DFT results

| Compound | Space group | Case | Functional | Calculated Eg [eV] | experiment |
|---|---|---|---|---|---|
| ScAgSSe | No. 160 | - | r2SCAN | 1.34 | - |
| Y3Hg2Ga | P4/mmm | on the lattice of Y3Au2Ga | HSE12s | 0.00 | - |
| Ga2AlP2As | Cm | - | HSE06 | 2.16 | - |
| ZrWGe | No. 189 | - | HSE03 | 0.00 | - |
| Sc2ZnAl3 | No. 25 | - | HSE06 | 0.00 | - |
| Al5N2P2As | No. 44 | on the lattice of Ga5N2P2As | HSE06 | 1.79 | - |
| TaRu5 | Cmmm | - | HSE12s | 0.00 | - |
| Ti3SiN2 | No. 194 | - | HSE06 | 0.00 | - |
| ordered In0.5Ga0.5Sb | No. 115 | +5.4% shear strain between [110] and [001] | HSE06 | 0.19 | unstrained In0.5Ga0.5Sb (alloy, F-43m): band gap = 0.34 eV |
| Nb3CrC4 | No. 221 | +1% biaxial strain in the (001) plane | PBEsol | 0.00 | - |
| CaSnTeO6 | No. 149 | - | HISS+SOC | 5.60 | - |
| MgYIn2O | No. 123 | - | PBEsol | 0.00 | - |